Calculated properties

crystal & space group & case & functional & remark & computed E$_{g}$ [eV] \\
\hline
trigonal YAgS$_{2}$ & P3m1, no. 156 & - & WC & - & 2.0 \\
monoclinic BaCuBiTe$_{3}$ & P2$_{1}$/m, no. 11 & - & hybrid DFT (HSE06) & - & 1.2 \\
PbHgSe2 & P3m1 & - & hybrid DFT (HSE06) & - & 1.1 \\
trigonal Cu$_{4}$Al & P-3m1, no. 164 & (10-10) slab, 9.1 Å film & HSE12s & - & 0.0 \\
rhombohedral K$_{3}$YCl$_{6}$ & R-3, no. 148 & - & DFT (LDA) & - & 5.1 \\
trigonal HfSnPtS$_{6}$ & P312, no. 149 & 2D slab, 1 layer & DFT (LDA) & - & 1.5 \\
monoclinic SnGeSe$_{4}$ & C2/c, no. 15 & 2D slab, 2 layers & HSE12 & - & 1.2 \\
Pd4Au3 & Immm & (010) surface, 9.9 Å film & HISS & - & 0.0 \\
hexagonal YErNi$_{6}$Si$_{4}$ & P6/mmm, no. 191 & - & DFT-PBEsol & not the ground state & 0.0 \\
monoclinic MgGe$_{2}$I$_{6}$ & C2/m, no. 12 & - & hybrid DFT (HSE06) & - & 2.9 \\
tetragonal Ti$_{5}$Te$_{4}$ & I4/m, no. 87 & - & r²SCAN+SOC & - & 0.0 \\
monoclinic TaMo$_{3}$ & C2/m, no. 12 & - & DFT-PBEsol & doubtful: it relaxed to a cell whose proportions differ from the given one's by over 8% & 0.0 \\
Fe8Ga & I4/mmm & (110) surface, 6.0 Å film & DFT (r2SCAN) & - & 0.0 \\
orthorhombic NbCoGe & Pnma, no. 62 & (001) slab, 3.5 Å film & hybrid DFT (HSE06) & - & 0.0 \\
V3WCr & C2/m & - & hybrid DFT (HSE06) & - & 0.0 \\
hexagonal Sr$_{2}$Cu$_{3}$Al$_{6}$ & P-62m, no. 189 & (10-10) slab, 6.7 Å film & hybrid DFT (HSE06) & - & 0.0 \\